Simulation summary

We ran HSE on Cd3Zn2Se3Te2 (#8) and found that its average nearest-neighbor distance around Te (CN = 4) is 2.732 angstrom.

When MgZn5STe5 (#6) is calculated with HSE, the average nearest-neighbor distance around Te (CN = 4) is 2.669 angstrom.